Formula; Case; Theory; Remark; Result
Ti-site-substituted SrTiO3 in the perovskite structure (1 Zr per 4 f.u.); (001)-oriented film under +3% biaxial strain, space group P1, pseudocubic setting with a ≤ b; DFT-LDA; "not checked against measurements; for one orientation of the dopants; omits the quantum motion that keeps real SrTiO3 non-polar; includes local shifts around the defects"; "mean polar off-centring of titanium along the a axis 0.135 angstrom; average Ti polar off-centering along b 0.137 angstrom; mean Ti polar displacement ⟨uc⟩ 0.014 angstrom"
TiO2:Zn (rutile, 1 Zn_Ti + 1 V_O in 16 f.u.); minimum-energy configuration among those examined, no residual stress, sp. gr. Cm, rutile parent-cell axes (a ≤ b); DFT (PBEsol); "not checked against measurements; undoped rutile TiO2 comes out much too soft; includes local shifts around the defects"; "mean polar off-centring of titanium along the a axis 0.026 angstrom; average Ti polar off-centering along b 0.026 angstrom; mean Ti polar displacement ⟨uc⟩ 0.066 angstrom"
Ca-site-substituted CaTiO3 in the perovskite structure (1 Mg per 8 f.u.); stress-free, space group Pm, pseudocubic axes a ≤ b ≤ c; DFT-LDA; "not checked against measurements; includes local shifts around the defects"; "mean polar off-centring of titanium along the a axis 0.001 angstrom; average Ti polar off-centering along b 0.000 angstrom; mean Ti polar displacement ⟨uc⟩ 0.049 angstrom"
perovskite SrTiO3 with 1 Ga for Ti and 1 F for O in 4 formula units; lowest arrangement found, stress-free, space group Pm, pseudocubic axes a ≤ b ≤ c; DFT (PBEsol); "not checked against measurements; omits the quantum motion that keeps real SrTiO3 non-polar; includes local shifts around the defects"; "mean polar off-centring of titanium along the a axis 0.011 angstrom; average Ti polar off-centering along b 0.000 angstrom; mean Ti polar displacement ⟨uc⟩ 0.111 angstrom"
SrTiO3-based perovskite alloy with 1 Y on the Ti sublattice and 1 F on the O sublattice per 4 formula units; most stable configuration found, fully relaxed, P1 symmetry, pseudocubic a ≤ b ≤ c; r2SCAN+rVV10; "not checked against measurements; omits the quantum motion that keeps real SrTiO3 non-polar; includes local shifts around the defects"; "mean polar off-centring of titanium along the a axis 0.006 angstrom; average Ti polar off-centering along b 0.017 angstrom; mean Ti polar displacement ⟨uc⟩ 0.110 angstrom"
TiO2:Mg (rutile, 1 Mg_Ti + 1 V_O in 8 f.u.); lowest-energy config. found, (110) film strained to match IrO2, s.g. Cm, ideal rutile axes a ≤ b; DFT (PBEsol); "not checked against measurements; functionals disagree on whether it's polar; for one orientation of the dopants; its symmetry isn't settled; undoped rutile TiO2 comes out much too soft; includes local shifts around the defects"; "mean polar off-centring of titanium along the a axis 0.008 angstrom; average Ti polar off-centering along b 0.008 angstrom; mean Ti polar displacement ⟨uc⟩ 0.201 angstrom"
perovskite SrTiO3 with 1 Mg for Ti and 1 O vacancy in 4 formula units; lowest arrangement found, stress-free, space group Pm, pseudocubic axes a ≤ b ≤ c; r2SCAN+rVV10; "not checked against measurements; omits the quantum motion that keeps real SrTiO3 non-polar; includes local shifts around the defects"; "mean polar off-centring of titanium along the a axis 0.006 angstrom; average Ti polar off-centering along b 0.000 angstrom; mean Ti polar displacement ⟨uc⟩ 0.111 angstrom"
TiO2:Ga (rutile, 2 Ga_Ti + 1 V_O in 8 f.u.); most stable candidate in the search, -2% biaxially strained (110) layer with Cm symmetry, rutile prototype axes with b ≥ a; r2SCAN+rVV10; "not checked against measurements; for one orientation of the dopants; undoped rutile TiO2 comes out much too soft; includes local shifts around the defects"; "mean polar off-centring of titanium along the a axis 0.069 angstrom; average Ti polar off-centering along b 0.069 angstrom; mean Ti polar displacement ⟨uc⟩ 0.072 angstrom; ionic polarisation using formal charges 14.3 μC/cm2"
rutile TiO2 with 1 Ga for Ti and 1 Ta for Ti in 8 formula units; lowest arrangement found, stress-free, space group Cm, the ideal rutile cell's axes a ≤ b; DFT (PBEsol); "not checked against measurements; undoped rutile TiO2 comes out much too soft; includes local shifts around the defects"; "mean polar off-centring of titanium along the a axis 0.023 angstrom; average Ti polar off-centering along b 0.023 angstrom; mean Ti polar displacement ⟨uc⟩ 0.032 angstrom"
rutile TiO2 with 1 Mg for Ti and 1 O vacancy in 8 formula units; lowest arrangement found, (110) film clamped to the lattice of RuO2, space group P1, the ideal rutile cell's axes a ≤ b; r2SCAN+rVV10; "not checked against measurements; for one orientation of the dopants; undoped rutile TiO2 comes out much too soft; includes local shifts around the defects"; "mean polar off-centring of titanium along the a axis 0.003 angstrom; average Ti polar off-centering along b 0.003 angstrom; mean Ti polar displacement ⟨uc⟩ 0.130 angstrom"
SrTiO3-based perovskite alloy with 1 In on the Ti sublattice and 1 F on the O sublattice per 4 formula units; most stable configuration found, fully relaxed, P1 symmetry, pseudocubic a ≤ b ≤ c; r2SCAN+rVV10; "not checked against measurements; omits the quantum motion that keeps real SrTiO3 non-polar; includes local shifts around the defects"; "mean polar off-centring of titanium along the a axis 0.014 angstrom; average Ti polar off-centering along b 0.001 angstrom; mean Ti polar displacement ⟨uc⟩ 0.066 angstrom"
perovskite SrTiO3 with 1 Sc for Ti and 1 F for O in 4 formula units; lowest arrangement found, stress-free, space group Pm, pseudocubic axes a ≤ b ≤ c; DFT-LDA; "not checked against measurements; functionals disagree on how polar it is; omits the quantum motion that keeps real SrTiO3 non-polar; includes local shifts around the defects"; "mean polar off-centring of titanium along the a axis 0.021 angstrom; average Ti polar off-centering along b 0.027 angstrom; mean Ti polar displacement ⟨uc⟩ 0.000 angstrom"
anatase TiO2:Bi,F (1 Bi replacing Ti, 1 F replacing O, 8-formula-unit cell); most favorable arrangement found, P1 symmetry, no external stress, a ≤ b in the ideal anatase frame; DFT (PBEsol); "not checked against measurements; functionals give different space groups; includes local shifts around the defects"; "mean polar off-centring of titanium along the a axis 0.020 angstrom; average Ti polar off-centering along b 0.014 angstrom; mean Ti polar displacement ⟨uc⟩ 0.063 angstrom"
a (111) superlattice of perovskite SrTiO3 and CaHfO3; 2 and 2 cation planes in turn, stress-free, space group R3, pseudocubic axes a ≤ b ≤ c; r2SCAN+rVV10; "not checked against measurements; omits the quantum motion that keeps real SrTiO3 non-polar"; "mean polar off-centring of titanium along the a axis 0.085 angstrom; average Ti polar off-centering along b 0.085 angstrom; mean Ti polar displacement ⟨uc⟩ 0.085 angstrom"
SrTiO3-based perovskite alloy with 6 Y on the Sr sublattice and 6 Al on the Ti sublattice per 8 formula units; single quasirandom supercell, fully relaxed at zero pressure, Pm phase, pseudocubic lattice parameters a ≤ b ≤ c; DFT-LDA; "not checked against measurements; omits the quantum motion that keeps real SrTiO3 non-polar; includes local shifts around the defects"; "mean polar off-centring of titanium along the a axis 0.000 angstrom; average Ti polar off-centering along b 0.019 angstrom; mean Ti polar displacement ⟨uc⟩ 0.010 angstrom; ionic polarisation using formal charges 1.1 μC/cm2"
Ruddlesden-Popper Sr3Ti2O7; (001) film at +2% biaxial strain, space group Fmm2, the ideal Ruddlesden-Popper cell's axes a ≤ b; r2SCAN+rVV10; "not checked against measurements; functionals give different space groups"; "mean polar off-centring of titanium along the a axis 0.071 angstrom; average Ti polar off-centering along b 0.071 angstrom; mean Ti polar displacement ⟨uc⟩ 0.000 angstrom"
Ti-site-substituted BaTiO3 in the perovskite structure (1 Ge per 8 f.u.); space group R3m, zero stress, pseudocubic axes with a ≤ b ≤ c; r2SCAN+rVV10; "not checked against measurements; includes local shifts around the defects"; "mean polar off-centring of titanium along the a axis 0.085 angstrom; average Ti polar off-centering along b 0.085 angstrom; mean Ti polar displacement ⟨uc⟩ 0.085 angstrom"
rutile cell of 8 TiO2 formula units in which 1 Mg and 2 Ta occupy Ti sites; lowest-energy config. found, stress = 0, s.g. Imm2, ideal-rutile axes a ≤ b; r2SCAN+rVV10; "not checked against measurements; functionals disagree on how polar it is; undoped rutile TiO2 comes out much too soft; includes local shifts around the defects"; "mean polar off-centring of titanium along the a axis 0.026 angstrom; average Ti polar off-centering along b 0.026 angstrom; mean Ti polar displacement ⟨uc⟩ 0.000 angstrom"
TiO2:La (rutile, 2 La_Ti + 1 V_O in 8 f.u.); lowest-energy configuration found, (110) film under 0% biaxial strain, space group P1, ideal rutile axes with a ≤ b; r2SCAN+rVV10; "not checked against measurements; the rutile cell is partly reconstructed; for one orientation of the dopants; undoped rutile TiO2 comes out much too soft; includes local shifts around the defects"; "mean polar off-centring of titanium along the a axis 0.028 angstrom; average Ti polar off-centering along b 0.021 angstrom; mean Ti polar displacement ⟨uc⟩ 0.056 angstrom; ionic polarisation using formal charges 8.8 μC/cm2"
rutile modification of TiO2; C2 structure, (100) film constrained to the WO2 lattice, directions refer to the ideal rutile unit cell; DFT-LDA; "not checked against measurements; one mode may be slightly unstable; undoped rutile TiO2 comes out much too soft"; "mean polar off-centring of titanium along the a axis 0.000 angstrom; average Ti polar off-centering along b 0.000 angstrom; mean Ti polar displacement ⟨uc⟩ 0.001 angstrom; ionic polarisation using formal charges 0.2 μC/cm2"
CaTiO3 (perovskite, 8 f.u.) with Al-for-Ti substitution (×1) and interstitial H (×1); most stable configuration found, fully relaxed, P1 symmetry, pseudocubic a ≤ b ≤ c; DFT-LDA; "not checked against measurements; includes local shifts around the defects"; "mean polar off-centring of titanium along the a axis 0.011 angstrom; average Ti polar off-centering along b 0.014 angstrom; mean Ti polar displacement ⟨uc⟩ 0.038 angstrom"
TiO2:Al (rutile, 2 Al_Ti + 1 V_O in 8 f.u.); epitaxial (110) film at 50% of the coherent strain on IrO2, lowest in energy of the configurations tested, space group Cm, referred to ideal rutile axes, a ≤ b; DFT (PBEsol); "not checked against measurements; undoped rutile TiO2 comes out much too soft; includes local shifts around the defects"; "mean polar off-centring of titanium along the a axis 0.039 angstrom; average Ti polar off-centering along b 0.039 angstrom; mean Ti polar displacement ⟨uc⟩ 0.090 angstrom"
rutile cell of 8 TiO2 formula units in which 1 Zn and 2 Ta occupy Ti sites; lowest-energy config. found, stress = 0, s.g. Imm2, ideal-rutile axes a ≤ b; DFT (PBEsol); "not checked against measurements; functionals disagree on whether it's polar; undoped rutile TiO2 comes out much too soft; includes local shifts around the defects"; "mean polar off-centring of titanium along the a axis 0.033 angstrom; average Ti polar off-centering along b 0.033 angstrom; mean Ti polar displacement ⟨uc⟩ 0.000 angstrom"
perovskite SrTiO3 with 1 La for Sr and 1 Al for Ti in 4 formula units; lowest arrangement found, (110) film at +2% biaxial strain, space group P1, pseudocubic axes a ≤ b; DFT (PBEsol); "not checked against measurements; functionals disagree on how polar it is; for one orientation of the dopants; omits the quantum motion that keeps real SrTiO3 non-polar; includes local shifts around the defects"; "mean polar off-centring of titanium along the a axis 0.021 angstrom; average Ti polar off-centering along b 0.052 angstrom; mean Ti polar displacement ⟨uc⟩ 0.005 angstrom"
TiO2:Mg (rutile, 1 Mg_Ti + 1 V_O in 8 f.u.); pseudomorphic (110) film on SnO2, lowest-energy arrangement identified, space group P1, parent rutile axes, a ≤ b; DFT (PBEsol); "not checked against measurements; for one orientation of the dopants; undoped rutile TiO2 comes out much too soft; includes local shifts around the defects"; "mean polar off-centring of titanium along the a axis 0.059 angstrom; average Ti polar off-centering along b 0.047 angstrom; mean Ti polar displacement ⟨uc⟩ 0.048 angstrom"
perovskite SrTiO3/SrZrO3 (111) superlattice; 2 and 2 cation planes in turn, stress-free, space group Pc, pseudocubic axes a ≤ b ≤ c; DFT (PBEsol); "not checked against measurements; omits the quantum motion that keeps real SrTiO3 non-polar"; "mean polar off-centring of titanium along the a axis 0.008 angstrom; average Ti polar off-centering along b 0.004 angstrom; mean Ti polar displacement ⟨uc⟩ 0.004 angstrom; ionic polarisation using formal charges 0.7 μC/cm2"
rutile TiO2 with 2 Dy for Ti and 1 O vacancy in 16 formula units; lowest arrangement found, stress-free, space group P1, the ideal rutile cell's axes a ≤ b; DFT (PBEsol); "not checked against measurements; the rutile cell is partly reconstructed; the rutile cell can't hold a distortion that may lower it; undoped rutile TiO2 comes out much too soft; includes local shifts around the defects"; "mean polar off-centring of titanium along the a axis 0.055 angstrom; average Ti polar off-centering along b 0.048 angstrom; mean Ti polar displacement ⟨uc⟩ 0.033 angstrom"
Sr-site-substituted SrTiO3 in the perovskite structure (4 Ba per 8 f.u.); one quasi-random cell, (001) film clamped to the lattice of SrRuO3, space group P42mc, pseudocubic axes a ≤ b; DFT-LDA; "not checked against measurements; for one orientation of the dopants; omits the quantum motion that keeps real SrTiO3 non-polar; includes local shifts around the defects"; "mean polar off-centring of titanium along the a axis 0.000 angstrom; average Ti polar off-centering along b 0.000 angstrom; mean Ti polar displacement ⟨uc⟩ 0.109 angstrom"
rutile cell of 16 TiO2 formula units in which 1 Ba and 2 Ta occupy Ti sites; minimum-energy configuration among those examined, no residual stress, sp. gr. P1, rutile parent-cell axes (a ≤ b); DFT (PBEsol); "not checked against measurements; the rutile cell is partly reconstructed; the rutile cell can't hold a distortion that may lower it; undoped rutile TiO2 comes out much too soft; includes local shifts around the defects"; "mean polar off-centring of titanium along the a axis 0.111 angstrom; average Ti polar off-centering along b 0.111 angstrom; mean Ti polar displacement ⟨uc⟩ 0.059 angstrom"
germanium-alloyed rutile TiO2 containing 6 Ge in place of Ti per 8 formula units; single SQS, zero stress, space group Imm2, ideal rutile axes with a ≤ b; r2SCAN+rVV10; "not checked against measurements; undoped rutile TiO2 comes out much too soft; includes local shifts around the defects"; "mean polar off-centring of titanium along the a axis 0.000 angstrom; average Ti polar off-centering along b 0.000 angstrom; mean Ti polar displacement ⟨uc⟩ 0.002 angstrom; ionic polarisation using formal charges 0.6 μC/cm2"
SrTiO3 perovskite; (111) film clamped to the lattice of SrIrO3, space group Cc, pseudocubic axes a ≤ b ≤ c; DFT (PBEsol); "not checked against measurements; functionals disagree on how polar it is; its symmetry isn't settled; omits the quantum motion that keeps real SrTiO3 non-polar"; "mean polar off-centring of titanium along the a axis 0.073 angstrom; average Ti polar off-centering along b 0.060 angstrom; mean Ti polar displacement ⟨uc⟩ 0.060 angstrom"
perovskite SrTiO3/CaZrO3 (111) superlattice; 3 and 1 cation planes in turn, stress-free, space group R3, pseudocubic axes a ≤ b ≤ c; DFT-LDA; "not checked against measurements; omits the quantum motion that keeps real SrTiO3 non-polar"; "mean polar off-centring of titanium along the a axis 0.064 angstrom; average Ti polar off-centering along b 0.064 angstrom; mean Ti polar displacement ⟨uc⟩ 0.064 angstrom"